* RuIrO4 (space group Cmmm), (010) surface, 9.5 Å film: DFT (r2SCAN) mean density of states in a window of roughly ±0.2 eV centred on E_F 0.541 states/eV per atom
* (110)-oriented orthorhombic Ru2CoNi surface (space group Pmmm, No. 47), film thickness 8.4 Å: r2SCAN+rVV10 mean density of states in a window of roughly ±0.2 eV centred on E_F 1.127 states/eV per atom, spin polarization ratio near the Fermi energy 0.13 %, highest spin magnetic moment among all atomic sites 1.811 Bohr magnetons
* (100)-oriented tetragonal LaIrGe3 surface (space group I4mm, No. 107), film thickness 6.6 Å: DFT (r2SCAN) (remark: doubtful) mean density of states in a window of roughly ±0.2 eV centred on E_F 0.310 states/eV per atom
* orthorhombic TiNbSi2 (space group Immm, No. 71): DFT (PBE) mean density of states in a window of roughly ±0.2 eV centred on E_F 0.482 states/eV per atom, Fermi-surface average of v_F 5.372 10⁵ m/s
* (100)-oriented orthorhombic CuSe2 surface (space group Pnnm, No. 58), film thickness 7.4 Å: DFT (PBEsol) mean density of states in a window of roughly ±0.2 eV centred on E_F 0.595 states/eV per atom
* (010)-oriented orthorhombic Fe3Co surface (space group Cmmm, No. 65), film thickness 6.0 Å: DFT (PBE) mean density of states in a window of roughly ±0.2 eV centred on E_F 0.917 states/eV per atom, spin polarization ratio near the Fermi energy -60.25 %, highest spin magnetic moment among all atomic sites 2.728 Bohr magnetons
* RuIr (space group R-3m), (11-20) surface, 9.5 Å film: DFT (PBE) mean density of states in a window of roughly ±0.2 eV centred on E_F 1.300 states/eV per atom
* (0001)-oriented A7 Sb surface, film thickness 18.4 Å: PBEsol+SOC mean density of states in a window of roughly ±0.2 eV centred on E_F 0.126 states/eV per atom
* (010)-oriented orthorhombic CoNiGe2 surface (space group Pmn21, No. 31), film thickness 16.0 Å: DFT (r2SCAN) mean density of states in a window of roughly ±0.2 eV centred on E_F 0.575 states/eV per atom
* trigonal VAsBr (space group P3m1, No. 156), 2D sheet, layer count 3: PBE+D3(BJ) mean density of states in a window of roughly ±0.2 eV centred on E_F 0.793 states/eV per atom, spin polarization ratio near the Fermi energy 17.33 %, highest spin magnetic moment among all atomic sites 0.665 Bohr magnetons
* Ni3Sn4 (space group C2/m), (110) surface, 7.7 Å film: DFT (PBE) mean density of states in a window of roughly ±0.2 eV centred on E_F 0.675 states/eV per atom
* MnNi3, thin (111)-oriented layer, thickness t ≈ 8 Å: DFT (PBEsol) mean density of states in a window of roughly ±0.2 eV centred on E_F 1.161 states/eV per atom, spin polarization ratio near the Fermi energy -19.35 %, highest spin magnetic moment among all atomic sites 3.420 Bohr magnetons
* (110)-oriented tetragonal CoNiAl2 surface (space group P4/mmm, No. 123), film thickness 8.2 Å: DFT (PBE) mean density of states in a window of roughly ±0.2 eV centred on E_F 0.485 states/eV per atom, spin polarization ratio near the Fermi energy 11.42 %, highest spin magnetic moment among all atomic sites 0.374 Bohr magnetons
* Sc2PtZn, thin (110)-oriented layer, thickness t ≈ 9 Å: PW91 mean density of states in a window of roughly ±0.2 eV centred on E_F 0.772 states/eV per atom
* (100)-oriented monoclinic TiTaGe2Si2 surface (space group C2, No. 5), film thickness 4.3 Å: DFT (PBEsol) mean density of states in a window of roughly ±0.2 eV centred on E_F 0.491 states/eV per atom
* trigonal CaMn2P2 (space group P-3m1, No. 164): DFT (r2SCAN) mean density of states in a window of roughly ±0.2 eV centred on E_F 0.540 states/eV per atom, spin polarization ratio near the Fermi energy -2.10 %, highest spin magnetic moment among all atomic sites 2.455 Bohr magnetons
* WMo2 (space group Cmmm), (010) surface, 13.2 Å film: DFT (PBEsol) mean density of states in a window of roughly ±0.2 eV centred on E_F 0.667 states/eV per atom
* (110)-oriented tetragonal Fe2CoPd surface (space group P4/mmm, No. 123), film thickness 5.8 Å: DFT (PBE) mean density of states in a window of roughly ±0.2 eV centred on E_F 0.732 states/eV per atom, spin polarization ratio near the Fermi energy -56.46 %, highest spin magnetic moment among all atomic sites 2.977 Bohr magnetons
* CaSb2, (010) film, about 9 Å thick: DFT (PBE) (remark: doubtful) mean density of states in a window of roughly ±0.2 eV centred on E_F 0.492 states/eV per atom
* (11-20)-oriented trigonal CrMo3C2N2 surface (space group P-3m1, No. 164), film thickness 7.1 Å: DFT (PBEsol) (remark: doubtful) mean density of states in a window of roughly ±0.2 eV centred on E_F 0.664 states/eV per atom
* (010)-oriented orthorhombic NiP surface (space group Pbca, No. 61), film thickness 10.3 Å: RPBE mean density of states in a window of roughly ±0.2 eV centred on E_F 0.486 states/eV per atom
* tetragonal CaBe2Ge2 (space group P4/nmm, No. 129): PBE+D3(BJ) mean density of states in a window of roughly ±0.2 eV centred on E_F 0.171 states/eV per atom
* triclinic AgSiF6 (space group P-1, No. 2): PBE+D3(BJ) mean density of states in a window of roughly ±0.2 eV centred on E_F 0.687 states/eV per atom
* (010)-oriented monoclinic TaNbC2 surface (space group C2/m, No. 12), film thickness 7.9 Å: DFT (r2SCAN) mean density of states in a window of roughly ±0.2 eV centred on E_F 0.450 states/eV per atom
* (010)-oriented orthorhombic ZrTiSi2 surface (space group Pmc21, No. 26), film thickness 15.4 Å: DFT (PBE) mean density of states in a window of roughly ±0.2 eV centred on E_F 0.608 states/eV per atom
* SrAl4, thin (100)-oriented layer, thickness t ≈ 9 Å: RPBE (remark: doubtful) mean density of states in a window of roughly ±0.2 eV centred on E_F 0.407 states/eV per atom
* hexagonal NbSe2 (space group P63/mmc, No. 194), 2D sheet, layer count 3: DFT (PBEsol) mean density of states in a window of roughly ±0.2 eV centred on E_F 0.890 states/eV per atom
* beta-BaZn2As2 (space group I4/mmm): PBE+D3(BJ) (remark: doubtful) mean density of states in a window of roughly ±0.2 eV centred on E_F 0.049 states/eV per atom
* (100)-oriented monoclinic TiNbGe2Si2 surface (space group C2, No. 5), film thickness 6.4 Å: DFT (r2SCAN) (remark: doubtful: the k-mesh, or the interpolation on it, may be too coarse) mean density of states in a window of roughly ±0.2 eV centred on E_F 0.501 states/eV per atom
* ZrGeSi (space group Fdd2): DFT (PBE) mean density of states in a window of roughly ±0.2 eV centred on E_F 0.345 states/eV per atom
* (110)-oriented B2 WMo surface (space group Pm-3m, No. 221), film thickness 13.3 Å: DFT (PBEsol) mean density of states in a window of roughly ±0.2 eV centred on E_F 0.655 states/eV per atom
* (010)-oriented MoPt2-type VNi2 surface, film thickness 5.3 Å: PW91 mean density of states in a window of roughly ±0.2 eV centred on E_F 1.680 states/eV per atom